Computed values

crystal	symmetry	case	functional	V/N [Å³ per atom]
Nb4Rh4Sn3Sb	P-43m, No. 215	biaxial ε_∥ = +1%, (111) plane	r2SCAN meta-GGA	20